DFT results

cubic MgCa (space group Pm-3m) by BLYP → longitudinal speed of sound in a polycrystal 4.918 km/s, transverse speed of sound in a polycrystal 2.865 km/s, elastic Debye temperature 299.2 K
monoclinic Ag3I2ClBr6 (space group C2/m) by DFT-LDA → calculated band gap 0.19 eV
monoclinic Bi2Sb2STe5 (space group P2/m), +0.5% biaxial strain in the (001) plane by r2SCAN+D3(BJ) → volume 32.7 Å³/atom
tetragonal Ba2Ag4CuGe3 (space group P-4m2) by GGA-PBEsol (remark: doubtful) → density of states within about 0.2 eV of the Fermi level 0.420 states/eV per atom
monoclinic ordered Cd0.8Hg0.2O (space group C2/m), +3.6% biaxial strain in the (001) plane by AM05 (remark: doubtful: the average over energy may be far from the value at the Fermi level itself, and can even change the other way) → density of states within about 0.2 eV of the Fermi level 0.202 states/eV per atom
cubic HfPdPtAl (space group F-43m) by SCAN → volume 16.0 Å³/atom
C16H11ClO (space group P1), +2.25% uniaxial strain along [010], other dimensions held by r2SCAN+D3(BJ) → mean distance to the nearest neighbour 1.168 Å, shortest distance from O to its first shell of neighbours 1.225 Å, longest distance from O to its first shell of neighbours 1.225 Å
chalcopyrite CuBSe2 (space group I-42d), -1.5% biaxial strain in the (001) plane by GGA-PBEsol → volume 16.4 Å³/atom